Computed values

formula & symmetry & method & C44 [GPa] & ν (Hill average) & speed of sound (longitudinal, polycrystalline) [km/s] & polycrystalline shear wave velocity [km/s] & Debye characteristic temperature from elastic data [K] \\
\hline
Co3Cu & P4/mmm, #123 & SevenNet-l3i5 (machine-learned potential) & 107.8 & 0.332 & 5.125 & 2.572 & 385.5 \\
CaAg5Mg & I-4m2, #119 & PET-OMAD-S (machine-learned potential) & 20.54 & 0.334 & 3.811 & 1.902 & 237.6 \\